Calculated properties

Compound, Symmetry, System, Theory, Remark, Calculated E_gap [eV], measured
tetragonal Rb₂HgF₄, "I4/mmm, no. 139", -, HSE06 hybrid DFT, -, 3.6, -
monoclinic Lu₄N₂Se₃, "C2/m, no. 12", -, HSE06 hybrid DFT, -, 2.3, -
monoclinic manganese(III) fluoride, "C2/c, no. 15", -, r²SCAN+rVV10, -, 0.0, -
tetragonal CsF₂, "I4/mmm, no. 139", -, G0W0 with spin-orbit coupling, -, 4.3, -
MoF3, Cmmm, -, HSE06 hybrid DFT, -, 3.9, -
tetragonal NaYCu₂O₄, "P4/mmm, no. 123", -, HSE06 hybrid DFT, -, 2.5, -
W2Ni3As, P63/mmc, -, r2SCAN meta-GGA, -, 0.0, -
rhombohedral InSnGeTe, "R3̄m, no. 166", -, HSE06 hybrid DFT, -, 0.5, -
tetragonal Tl₂CaSnTe₄, "I4̄2m, no. 121", -, HSE06 hybrid DFT, -, 1.1, -
orthorhombic rubidium tetrachlorochromate(II), "Cmce, no. 64", -, r²SCAN+U+rVV10, -, 1.3, -
orthorhombic Cs₃RbOBr₂, "Immm, no. 71", -, r²SCAN+rVV10, -, 0.8, -
cubic Rb₂GeBr₆, "Fm3̄m, no. 225", start: r²SCAN, GW (G0W0@r²SCAN), -, 2.8, -
LiFeF3, Fddd, -, r²SCAN+U, -, 2.9, -
cubic Cs₂Ge₂O₅, "I2₁3, no. 199", -, r²SCAN+U, -, 3.8, -
orthorhombic CaRhF₇, "Imma, no. 74", -, r2SCAN meta-GGA, -, 0.5, -
monoclinic CsBaAuGe₄, "P2₁/m, no. 11", -, r²SCAN+rVV10, -, 0.5, -
tetragonal Tl₂CdSiTe₄, "I4̄2m, no. 121", -, HSEsol, -, 0.9, -
orthorhombic BaMgSnS₄, "Ama2, no. 40", -, DD-r²SCANH with spin-orbit coupling, -, 4.5, -
monoclinic dysprosium tungstate, "C2/c, no. 15", -, GW (G0W0@r²SCAN), 4f levels left out, 5.9, -
β-V2O5, P21/m, -, DD-r²SCANH, -, 3.1, V2O5 (Pmmn): band gap = 2.1 eV
Dion–Jacobson layered perovskite CsBa₂Ta₃O₁₀, -, -, HSE06 hybrid DFT, -, 3.5, -
cubic barium platinate, "Pm3̄m, no. 221", -, vdW-DF3-opt2, -, 0.0, -
tetragonal tricadmium silicate, "P4/nmm, no. 129", -, HSE06 hybrid DFT, -, 2.5, -
tetragonal ThNi₂Be₂, "I4/mmm, no. 139", -, r2SCAN meta-GGA, -, 0.0, -